hexagonal aluminum oxyfluoride (No. 187); DD-r2SCANH; calculated bandgap energy: 9.42 eV
cubic lutetium oxyhydride (No. 216), temperature: 300, grain: 20; Boltzmann equation in r2SCAN; Tr(κ_L)/3 at room temperature from DFT (r2SCAN) and the Boltzmann transport equation: 33.26 W m⁻¹ K⁻¹; worst-direction phonon thermal conductivity k_ph at room temperature (Boltzmann transport, r2SCAN): 33.26 W m⁻¹ K⁻¹; ratio of κ_L in the most conductive direction to that in the least conductive at room temperature (Boltzmann transport, r²SCAN): 1.00; r2SCAN BTE mode-averaged phonon linewidth normalized by frequency at room temperature: 0.90 %; relative coherence contribution to the lattice thermal conductivity at room temperature (BTE, r2SCAN): 0.00 %; isotropically averaged lattice contribution to the thermal conductivity for a crystallite size of 20 nm at room temperature (DFT, r2SCAN): 8.4 W m⁻¹ K⁻¹
triclinic K₁₀Ge(PO₄)₄ (No. 1); r2SCAN+rVV10; formation enthalpy: -2.38 eV atom⁻¹
hexagonal ZrNbCN (No. 186); r2SCAN; calculated bandgap energy: 0.00 eV
Mg3Ta6O11 (P-3m1); r2SCAN; calculated bandgap energy: 0.66 eV
tetragonal Mg₂ZnSb₂ (No. 142), temperature: 300; Boltzmann equation in PET-MAD, on a structure that the potential relaxed and DFT didn't; direction-averaged lattice thermal conductivity at room temperature from the phonon BTE with a machine-learning interatomic potential: 0.94 W m⁻¹ K⁻¹; BTE-calculated κ_latt in the direction of easiest heat flow at room temperature (ML interatomic potential): 1.02 W m⁻¹ K⁻¹; phonon thermal conductivity κ_ph in the direction where it is lowest, from the Boltzmann equation with an ML potential at room temperature: 0.79 W m⁻¹ K⁻¹; ratio of κ_L along the most conductive direction to that along the least conductive at room temperature (Boltzmann transport, ML interatomic potential): 1.28; isotropic average of κ_l at room temperature in the absence of isotopic disorder (MLFF-based Boltzmann transport calculation): 0.95 W m⁻¹ K⁻¹; phonon ⟨Γ/ω⟩ at room temperature (MLIP, BTE): 4.10 %
cubic MgPdAs (No. 216); LDA; K_0: 103 GPa
hexagonal SrAs (No. 189); r2SCAN+rVV10; volume: 30.5 Å^3/atom
cubic BeGaB (No. 216), temperature: 300; Boltzmann equation in the hybrid HSE06; orientation-averaged phonon thermal conductivity at room temperature calculated with the HSE06 hybrid functional: 20.0 W m⁻¹ K⁻¹; lattice contribution to the thermal conductivity at room temperature, minimized over direction (Boltzmann equation, HSE06 hybrid functional): 19.92 W m⁻¹ K⁻¹; κ_ph anisotropy ratio (max/min, 300 K, HSE06-BTE): 1.00; average fractional linewidth Γ/ω at room temperature from the HSE06 phonon BTE: 1.60 %; proportion of lattice thermal conductivity due to interband phonon tunnelling at room temperature (Boltzmann transport, HSE06): 2.00 %
CaLaAgSe3 (Pnma); r2SCAN; density: 5.67 g/cm³; formation energy ΔE_cp relative to the most competing phases: 39 meV per atom; E_coh per atom: 4.51 eV atom⁻¹
SrPd2Al2 (P4/nmm), (112) surface; r2SCAN; WF: 3.45 eV
FeGeSi (Cmce), (110) surface, no spin; r2SCAN; WF: 4.92 eV